When HgCdTe2 in P3m1, No. 156 is calculated with LDA, the bulk modulus is 45 GPa.
In experiments on unstrained BaZrO3 (Pm-3m), the electronic permittivity is 4. When cubic barium zirconate (-1.6% (110) biaxial strain) is calculated with PBE, the lowest optical phonon at the zone centre (negative if imaginary) is 91.79 cm⁻¹ and the mean electronic relative permittivity is 4.877.
Experiment gives unstrained SiC (3C, F-43m) a smallest direct gap of 6.0 eV (298 K). When 2H-silicon carbide in P6_3mc, No. 186 (+3% (0001) biaxial strain) is calculated with PBE+D3(BJ), the calculated smallest direct gap is 3.550 eV.
We ran PBE on δ-Ni3Ta and found that its longest distance from Ni to its first shell of neighbours is 2.696 Å.
We ran r2SCAN on CrSr2N3 in P-1, No. 2 (external pressure of 12 GPa) and found that its calculated smallest direct gap is 0.899 eV.
Experimentally, FeSi2 (P4/mmm) has a = 2.695 Å (α) and a density of 4.75 g/cm³ (tetragonal). We ran PBE on alpha-iron disilicide and found that its lattice constant a is 2.712 Å, its lattice constant c is 5.154 Å, its density is 4.907 g/cm³, its mean distance to the nearest neighbour is 2.353 Å, its shortest distance from Fe to its first shell of neighbours is 2.378 Å and its longest distance from Fe to its first shell of neighbours is 2.378 Å.
When PbLi2NAs in P4/mmm, No. 123 ((001)-plane biaxial strain: +1%, cell clamped out of plane) is calculated with optB88-vdW (remark: without LO-TO splitting), the highest zone-center phonon is 503 cm-1.
When NbMo2N3 in P-6, No. 174 is calculated with PBEsol+SOC, the density of states within about 0.2 eV of the Fermi level is 0.802 states/eV per atom.
We ran PBEsol on Ga3InP2As2 in Pmm2, No. 25 (-0.5% (001) biaxial strain) and found that its lattice constant a is 3.966 Å, its lattice constant b is 3.978 Å, its lattice constant c is 11.41 Å, its density is 4.943 g/cm³, its mean distance to the nearest neighbour is 2.419 Å and its shortest distance from As to its first shell of neighbours is 2.436 Å.
When CuAu-I AlGaAs2 is calculated with PBE, the density is 4.325 g/cm³, the mean distance to the nearest neighbour is 2.484 Å, the lattice constant a is 4.062 Å, the lattice constant c is 5.736 Å and the mean distance from the As site to its 4 nearest neighbours is 2.486 Å.
When scandium arsenate in I-4m2, No. 119 (at the lattice parameters of ScSbO4) is calculated with PBEsol0, the calculated band gap is 6.88 eV.
We ran PET-MAD-S 1.6 (machine-learned potential) on WC-type hafnium monosulfide and found that its bulk modulus is 147 GPa.
We ran PBEsol on titanium dioxide-II (+1% (010) biaxial strain) and found that its energy relative to the unstrained cell is 2.107 meV/atom and its mean in-plane stress, positive in tension is 3.632 GPa.
We ran PBE on strontium cerate in P3m1, No. 156 ((0001)-plane biaxial strain: -3%, cell clamped out of plane) and found that its calculated band gap is 2.02 eV.
When CaMnAsBi in I-4m2 (on the lattice of BaMnAsBi) is calculated with r2SCAN, the largest spin moment on one atom is 4.113 μB.
When Al4ZnCdO8 in F-43m, No. 216 is calculated with PBEsol, the static dielectric constant is 9.3.
When InYAl2N4 in P3m1 is calculated with PBEsol, the electron effective mass is 0.21 m_e.
When Pb4SeS3 in Pm-3m, No. 221 (+2.4% (001) biaxial strain) is calculated with PET-OMat-S (machine-learned potential), the energy relative to the unstrained cell is 12.03 meV/atom and the mean in-plane stress, positive in tension is 2.729 GPa.
We ran PBE+U on Ga4CoEu in Cmcm, No. 63 and found that its formation energy is -0.37 eV/atom.
We ran HSE06@PBE on Ga2Tl2SeTe3 in Cmcm, No. 63 and found that its calculated band gap is 0.97 eV.
When Pr2FeS4 in R-3m is calculated with PBE, the lattice constant a is 8.006 Å and the lattice constant c is 19.63 Å.
We ran MACE-MPA-0 (machine-learned potential) on WZrSi4 in P2, No. 3 and found that its formation energy is -0.37 eV/atom.
We ran AM05 on LiZn3 in Fm-3m and found that its density of states within about 0.2 eV of the Fermi level is 0.196 states/eV per atom and its mean Fermi velocity is 13.52 10⁵ m/s.
We ran GFN1-xTB (tight binding) on AlGa2As3 in P3m1, No. 156 (+1.6% (0001) biaxial strain) and found that its volume is 23.7 Å³/atom.